Simulation summary

- parallel-oriented AlSe-on-HfSe₂ heterobilayer (GaSe-type AlSe), AbC-AbbA, stacking listed bottom to top, anions in uppercase, layers strained to a common in-plane lattice constant: optB86b-vdW (remark: not checked against measurements) electrostatic potential jump from the vacuum below to the vacuum above 102.2 mV, interlayer shear frequency ω_S in the rigid-layer model 15.9 cm^-1, layer-breathing phonon frequency with the layers treated as rigid 29.2 cm^-1
- parallel bilayer of GaSe-type AlSe on ZrS2 midway between AbC AbbA and AbC BccB stacking, stacking listed bottom to top, anions in uppercase, layers strained to a common in-plane lattice constant: rev-vdW-DF2 (remark: not checked against measurements) electrostatic potential jump from the vacuum below to the vacuum above 114.9 mV
- PtSSe(S-Pt-Se)/SnS₂ in AbC BcA stacking, PtSSe on top and its atoms listed from the bottom, stacking listed bottom to top, anions in uppercase, layers strained to a common in-plane lattice constant: HSE06-D3(BJ) on r2SCAN+rVV10 geometries (remark: not checked against measurements) electrostatic potential jump from the vacuum below to the vacuum above 721.5 mV
- bilayer of GaSe-type Ga2SSe (Se-Ga-Ga-S from the bottom) on SnS2 in AbC CaaC stacking, stacking listed bottom to top, anions in uppercase, layers strained to a common in-plane lattice constant: rev-vdW-DF2 (remark: not checked against measurements) electrostatic potential jump from the vacuum below to the vacuum above -225.7 mV
- bilayer of boron phosphide on WSSe (S-W-Se from the bottom) in AbA Cb stacking, stacking listed bottom to top, anions in uppercase, layers strained to a common in-plane lattice constant: HSE06-D3(BJ) on r2SCAN+rVV10 geometries (remark: not checked against measurements) electrostatic potential jump from the vacuum below to the vacuum above 885.5 mV
- bilayer of WSiGeN4 (N-Si-N-W-N-Ge-N from the bottom) midway between AbBcBbA BcCaCcB and AbBcBbA CaAbAaC stacking, stacking order: bottom → top, anions: uppercase: HSE06-D3(BJ) on r2SCAN+rVV10 geometries (remark: not checked against measurements) electrostatic potential jump from the vacuum below to the vacuum above -1020.8 mV
- a bilayer of α-In2Se3-type In2S3 (fourfold side up) on α-In2Se3-type In2S3 (fourfold side down) in AbBcA BaCcB stacking, at -2% biaxial strain, sites lettered from the bottom, anions in capitals: HSE06-D3(BJ) on r2SCAN+rVV10 geometries (remark: not checked against measurements; a layer's own planes slip at some shifts, so it may keep its form only by symmetry) electrostatic potential jump from the vacuum below to the vacuum above -3.4 mV
- AbbA BcA-stacked SnSSe/GaSe heterobilayer with SnSSe on top (Se-Sn-S from the bottom), stacking listed bottom to top, anions in uppercase, layers strained to a common in-plane lattice constant: optB86b-vdW (remark: not checked against measurements) electrostatic potential jump from the vacuum below to the vacuum above -421.2 mV, interlayer shear frequency ω_S in the rigid-layer model 14.5 cm^-1, layer-breathing phonon frequency with the layers treated as rigid 27.5 cm^-1
- pair of identically oriented GaSe monolayers stacked as AbbA BccB, out-of-plane pressure of 8 GPa, stacking labeled bottom to top, anions in uppercase: HSE06-D3(BJ) on r2SCAN+rVV10 geometries (remark: not checked against measurements) electrostatic potential jump from the vacuum below to the vacuum above -53.3 mV
- bilayer of WSiGeN4 (N-Si-N-W-N-Ge-N from the bottom) on WSi2N4 midway between AbBcBbA BaAcAaB and AbBcBbA CbBaBbC stacking, stacking listed bottom to top, anions in uppercase, layers strained to a common in-plane lattice constant: HSE06-D3(BJ) on r2SCAN+rVV10 geometries (remark: not checked against measurements) electrostatic potential jump from the vacuum below to the vacuum above -557.8 mV
- a bilayer of HfSSe (Se-Hf-S from the bottom) on GaSe midway between AbbA BcA and AbbA CaB stacking, sites lettered from the bottom, anions in capitals, strained to a common lattice: optB86b-vdW (remark: not checked against measurements) electrostatic potential jump from the vacuum below to the vacuum above -3.7 mV
- PtSSe monolayer on a GaS monolayer in AbbA CbA stacking, with PtSSe ordered S-Pt-Se from the bottom, stacking listed bottom to top, anions in uppercase, layers strained to a common in-plane lattice constant: HSE06-D3(BJ) on r2SCAN+rVV10 geometries (remark: not checked against measurements) electrostatic potential jump from the vacuum below to the vacuum above 612.6 mV
- bilayer of H-MoSeTe (Se-Mo-Te from the bottom) in AbA BcB stacking, stacking order: bottom → top, anions: uppercase: optB86b-vdW (remark: not checked against measurements) electrostatic potential jump from the vacuum below to the vacuum above 1219.9 mV, interlayer shear frequency ω_S in the rigid-layer model 17.6 cm^-1, layer-breathing phonon frequency with the layers treated as rigid 27.1 cm^-1
- a bilayer of MoSiGeN4 (N-Si-N-Mo-N-Ge-N from the bottom) in AbBcBbA BcCaCcB stacking, sites lettered from the bottom, anions in capitals: r2SCAN+rVV10 (remark: not checked against measurements) electrostatic potential jump from the vacuum below to the vacuum above -953.5 mV, Δn_e transferred from the lower to the upper layer -1.95 ×10¹² cm⁻²
- bilayer of WSiGeN4 (N-Si-N-W-N-Ge-N from the bottom) on MoSi2N4 in AbBcBbA AcCbCcA stacking, stacking listed bottom to top, anions in uppercase, layers strained to a common in-plane lattice constant: HSE06-D3(BJ) on r2SCAN+rVV10 geometries (remark: not checked against measurements) electrostatic potential jump from the vacuum below to the vacuum above -561.3 mV
- parallel heterobilayer of MgCl₂ on ZrS₂ with AbC BcA stacking, stacking listed bottom to top, anions in uppercase, layers strained to a common in-plane lattice constant: HSE06-D3(BJ) on r2SCAN+rVV10 geometries (remark: not checked against measurements) electrostatic potential jump from the vacuum below to the vacuum above 40.1 mV
- antiparallel ZnBr₂/SnS₂ heterobilayer (CdI₂-type ZnBr₂ on top) in AbC BaC stacking, stacking listed bottom to top, anions in uppercase, layers strained to a common in-plane lattice constant: HSE06-D3(BJ) on r2SCAN+rVV10 geometries (remark: not checked against measurements) electrostatic potential jump from the vacuum below to the vacuum above 73.3 mV
- a bilayer of PtSSe (S-Pt-Se from the bottom) in AbC CaB stacking, sites lettered from the bottom, anions in capitals: HSE06-D3(BJ) on r2SCAN+rVV10 geometries (remark: not checked against measurements) electrostatic potential jump from the vacuum below to the vacuum above 1497.4 mV
- bilayer of GaSe-type GaInS2 (S-Ga-In-S from the bottom) on GaSe in AbbA CbbC stacking, stacking listed bottom to top, anions in uppercase, layers strained to a common in-plane lattice constant: optB86b-vdW (remark: not checked against measurements) electrostatic potential jump from the vacuum below to the vacuum above -360.0 mV, interlayer shear frequency ω_S in the rigid-layer model 15.5 cm^-1, layer-breathing phonon frequency with the layers treated as rigid 25.5 cm^-1
- bilayer of H-WSeTe (Se-W-Te from the bottom) in AbA BcB stacking, stacking order: bottom → top, anions: uppercase: r2SCAN+rVV10 (remark: not checked against measurements) electrostatic potential jump from the vacuum below to the vacuum above 1344.0 mV, Δn_e transferred from the lower to the upper layer 4.93 ×10¹² cm⁻²
- a bilayer of SnSSe (S-Sn-Se from the bottom) on ZrSe2 in AbC CbA stacking, sites lettered from the bottom, anions in capitals, strained to a common lattice: rev-vdW-DF2 (remark: not checked against measurements; rough, as the gap is nearly or fully closed) electrostatic potential jump from the vacuum below to the vacuum above 340.4 mV
- vertically stacked bilayer of SnSSe over ZrS₂ (SnSSe ordered Se-Sn-S from below) at the midway point between AbC AcB and AbC BaC stacking, stacking listed bottom to top, anions in uppercase, layers strained to a common in-plane lattice constant: HSE06-D3(BJ) on r2SCAN+rVV10 geometries (remark: not checked against measurements) electrostatic potential jump from the vacuum below to the vacuum above -290.3 mV
- parallel bilayer of GaSe-type AlSe on GaSe midway between AbbA BccB and AbbA CaaC stacking, stacking listed bottom to top, anions in uppercase, layers strained to a common in-plane lattice constant: optB86b-vdW (remark: not checked against measurements) electrostatic potential jump from the vacuum below to the vacuum above 32.9 mV
- HfSSe (S-Hf-Se upward) on SnS₂, AbC AcB stacked heterobilayer, stacking listed bottom to top, anions in uppercase, layers strained to a common in-plane lattice constant: rev-vdW-DF2 (remark: not checked against measurements) electrostatic potential jump from the vacuum below to the vacuum above 51.3 mV, interlayer shear frequency ω_S in the rigid-layer model 13.5 cm^-1, layer-breathing phonon frequency with the layers treated as rigid 30.6 cm^-1